Simulation summary

## O₄Rb₂TbY [P3̄m1], small hole polaron
r²SCAN results
polaron binding energy: 0.50 eV
level energy relative to the VBM (E − E_VBM): 1.42 eV
distortion energy E_dist: 0.92 eV